{"formula": "AlN (aluminum nitride)", "case": "Ti–Ca defect pair (Ti_Al–Ca_Al), charge -1, spin 1/2, about Cs symmetry, nucleus: Ca with 5 N at 2.18 to 2.93 Å, part of the defect, 3.11 Å from the atom with the most spin", "xc": "DD-PBE0 on HSE06 geometries", "quadrupole coupling constant e²qQ/h of ⁴³Ca [MHz]": -2.06, "spin density integrated over the atom's Voronoi cell [electrons]": 0.003}
{"formula": "GaN (gallium(III) nitride)", "case": "Sc–Ca defect pair (Sc_Ga–Ca_Ga), charge +1, spin 1, about Cs symmetry, nucleus: Ca with 5 N at 2.20 to 2.92 Å, part of the defect, 2.25 Å from the atom with the most spin", "xc": "r2SCAN on HSE06 geometries", "quadrupole coupling constant e²qQ/h of ⁴³Ca [MHz]": -2.46, "spin density integrated over the atom's Voronoi cell [electrons]": 0.071}
{"formula": "beta-gallia", "sg": "C2/m, No. 12", "case": "H–Ca defect pair (H_i–Ca_Ga), charge +1, spin 1/2, on the Ga site with 6 O at a mean 2.00 Å, about C1 symmetry, nucleus: Ca with 6 O at 2.14 to 2.31 Å, part of the defect, 2.31 Å from the atom with the most spin", "xc": "r2SCAN on HSE06 geometries", "quadrupole coupling constant e²qQ/h of ⁴³Ca [MHz]": 4.00, "spin density integrated over the atom's Voronoi cell [electrons]": -0.003}
{"formula": "cubic Y2O3", "sg": "Ia-3", "case": "Ca on Y's site next to Zr on Y's site, charge -1, spin 1/2, on the Y site with 6 O at a mean 2.28 Å and the Y site with 6 O at a mean 2.28 Å, about C1 symmetry, nucleus: Ca with 6 O at 2.35 to 2.44 Å, part of the defect, 3.57 Å from the atom with the most spin", "xc": "HSE06", "quadrupole coupling constant e²qQ/h of ⁴³Ca [MHz]": -4.17, "quadrupolar asymmetry parameter η_Q": 0.11, "spin density integrated over the atom's Voronoi cell [electrons]": 0.001}
{"formula": "monoclinic hafnium dioxide", "case": "vacancy–Ca defect pair (Va_O–Ca_Hf), charge -1, spin 1/2, on the O site with 3 Hf at a mean 2.08 Å, about C1 symmetry, nucleus: Ca with 6 O at 2.18 to 2.35 Å, part of the defect, 4.01 Å from the atom with the most spin", "xc": "r2SCAN on HSE06 geometries", "quadrupole coupling constant e²qQ/h of ⁴³Ca [MHz]": -4.88, "spin density integrated over the atom's Voronoi cell [electrons]": 0.121}
{"formula": "corundum (aluminium oxide)", "case": "vacancy–Ca defect pair (Va_O–Ca_Al), charge +2, spin 1/2, about C1 symmetry, nucleus: Ca with 8 O at 2.10 to 2.79 Å, part of the defect, 2.78 Å from the atom with the most spin", "xc": "DD-PBE0 on HSE06 geometries", "quadrupole coupling constant e²qQ/h of ⁴³Ca [MHz]": -7.28, "spin density integrated over the atom's Voronoi cell [electrons]": 0.000}